Calculated properties

[MS-PBEl] trigonal HfMoSi2C4 in No. 156: average DOS within approximately ±0.2 eV of the Fermi level = 0.381 states/eV per atom
[PBEsol] trigonal K3H2Cl in No. 164: G_VRH = 9.92 GPa, Young's modulus (Voigt–Reuss–Hill average) = 24.42 GPa, elastic modulus C11 = 26.82 GPa, elastic modulus C12 = 8.82 GPa, elastic modulus C13 = 9.55 GPa